Q: What does r2SCAN give for tetragonal NiPd6Tl [No. 123]?
A: The ΔHf is -0.08 eV atom⁻¹.

Q: What does r2SCANh give for monoclinic ordered Sr0.5Ca0.5HfTa2O6 [No. 11]?
A: The ΔHf is -3.19 eV atom⁻¹.

Q: What does r2SCAN give for orthorhombic ThOsTa2O3 [No. 67]?
A: The ΔHf is -2.40 eV atom⁻¹.

Task: estimate the r2SCAN result for trigonal V11MnGa6N6 [No. 157].
Answer: ΔHf -0.83 eV atom⁻¹

Q: What does r2SCAN give for triclinic FeGa2Sn [No. 2]?
A: The ΔHf is 0.00 eV atom⁻¹.

Task: estimate the r2SCAN result for NaCaNi2Ti8N12 [C2/m].
Answer: ΔHf -1.42 eV atom⁻¹

Task: estimate the r2SCAN result for tetragonal SrCdHf2O6 [No. 137].
Answer: ΔHf -3.22 eV atom⁻¹

Task: estimate the r2SCAN+rVV10 result for hexagonal BiAl3Te6 [No. 193].
Answer: ΔHf -0.30 eV atom⁻¹

Q: What does r2SCAN+rVV10 give for AlSn2Se5F [Cmmm]?
A: The ΔHf is -0.75 eV atom⁻¹.

Task: estimate the r2SCAN+rVV10 result for triclinic WMoO5 [No. 2].
Answer: ΔHf -2.24 eV atom⁻¹

Q: What does r2SCAN give for triclinic Na2OsF7 [No. 2]?
A: The ΔHf is -2.43 eV atom⁻¹.

Task: estimate the r2SCAN+rVV10 result for monoclinic VNi3P3 [No. 8].
Answer: ΔHf -0.60 eV atom⁻¹

Task: estimate the r2SCAN result for tetragonal MnAl2Sn [No. 136].
Answer: ΔHf 0.06 eV atom⁻¹

Task: estimate the r2SCAN result for orthorhombic ScVIr5SnB2 [No. 26].
Answer: ΔHf -0.57 eV atom⁻¹

Task: estimate the r2SCAN result for tetragonal Ba2ThZr4N8 [No. 107].
Answer: ΔHf -1.52 eV atom⁻¹

Q: What does r2SCAN+rVV10 give for orthorhombic SmScS3 [No. 63]?
A: The ΔHf is -2.35 eV atom⁻¹.

Task: estimate the r2SCAN+rVV10 result for trigonal ScGe2As4 [No. 164].
Answer: ΔHf -0.32 eV atom⁻¹

Q: What does r2SCAN+U give for triclinic NiMoO3 [No. 2]?
A: The ΔHf is -1.64 eV atom⁻¹.

Task: estimate the r2SCAN result for cubic silver orthovanadate (Ag3VO4) [No. 198].
Answer: ΔHf -1.16 eV atom⁻¹

Q: What does r2SCAN give for monoclinic MgScAlSiN4 [No. 7]?
A: The ΔHf is -1.54 eV atom⁻¹.

Q: What does r2SCAN give for orthorhombic Mn2NiSb [No. 31]?
A: The ΔHf is -0.09 eV atom⁻¹.

Task: estimate the r2SCAN result for cubic Cr3Mn3C [No. 227].
Answer: ΔHf 0.12 eV atom⁻¹

Task: estimate the r2SCAN result for cubic Mg3TiPd2 [No. 227].
Answer: ΔHf -0.49 eV atom⁻¹

Task: estimate the r2SCAN result for LiZnMoO4F [Pnnm] (no spin).
Answer: ΔHf -2.23 eV atom⁻¹

Task: estimate the r2SCAN result for monoclinic Ag5(HF2)2F8 [No. 12].
Answer: ΔHf -1.35 eV atom⁻¹

Q: What does r2SCAN give for monoclinic In2NbO3 [No. 4]?
A: The ΔHf is -1.92 eV atom⁻¹.

Q: What does r2SCAN+rVV10 give for orthorhombic NiN2O2F4 [No. 58]?
A: The ΔHf is -1.10 eV atom⁻¹.

Task: estimate the HSE06 result for orthorhombic W3O5 [No. 58].
Answer: ΔHf -1.73 eV atom⁻¹

Task: estimate the r2SCAN+U result for tetragonal Fe2VO5 [No. 91].
Answer: ΔHf -1.93 eV atom⁻¹

Q: What does r2SCAN give for orthorhombic Ru2CuSn [No. 28]?
A: The ΔHf is 0.02 eV atom⁻¹.

Task: estimate the r2SCAN result for rhombohedral Y6Fe3Ni [No. 166].
Answer: ΔHf 0.06 eV atom⁻¹

Q: What does r2SCAN+U give for orthorhombic Mg2FeScMo2O8 [No. 51]?
A: The ΔHf is -2.56 eV atom⁻¹.